HSE06 hybrid DFT predicts that a (11-20)-oriented Au2InY surface (No. 194) (9.4 Å thick layer) (remark: doubtful: it includes the strain energy of another functional's geometry) has a surface energy of 1.1 J/m².